Simulation summary

PBE0-D3(BJ)/SMD//B3LYP-D4 run on silicon nitride wet-etch step in which water, aided by H₃PO₄, cleaves the Si–N bond of Si(NH₂)₂-NH in the ring cluster model Si(NH₂)₂NH(SiH₂NH)₃ in aqueous solution, 3 further explicit waters, etchant at 1 mol/L, an alternative to the lowest path found, associative path (remark: this method missed its lab check; ωB97M-V's Si-N barriers are far below those from measured etch rates) finished: Gibbs energy of activation at 25 °C taken as the largest increase from the reactants or any preceding minimum = 62.1 kJ/mol
LC-ωPBE-D3(BJ)/SMD//B3LYP-D4 run on Si–Br bond scission by HF₂⁻(aq) in the Si(SiH₃)₃–Br cluster representing a halogen-etched Si surface, 2 further explicit waters, etchant at 1 mol/L, associative path (remark: this method missed its lab check; rough, as its top isn't a saddle) finished: Gibbs energy of activation at 25 °C taken as the largest increase from the reactants or any preceding minimum = 32.8 kJ/mol, log10(k_Eyring/s⁻¹) per bond at 25 °C with 1 mol/L etchant = 7.0
r2SCAN-D4/SMD//B3LYP-D4 run on cleavage of the Si-O bond of Si(OH)₂-O by H2O assisted by NH₃ in aqueous solution, ring Si(OH)₂O(SiH₂O)₄ (cluster model of SiO₂), 3 further explicit waters, etchant at 1 mol/L, associative path (remark: this method missed its lab check) finished: Gibbs energy of activation at 25 °C taken as the largest increase from the reactants or any preceding minimum = 55.9 kJ/mol, log10(k_Eyring/s⁻¹) per bond at 25 °C with 1 mol/L etchant = 3.0
PBE0-D3(BJ)/SMD//B3LYP-D4 run on HF₂⁻-induced Si-Si cleavage in water of the SiH₂-SiH₂ linkage in the cyclic a-Si model cluster SiH₂(SiH₂)₅, 3 further explicit waters, etchant at 1 mol/L, an alternative to the lowest path found, associative path (remark: this method missed its lab check) finished: Gibbs energy of activation at 25 °C taken as the largest increase from the reactants or any preceding minimum = 116.5 kJ/mol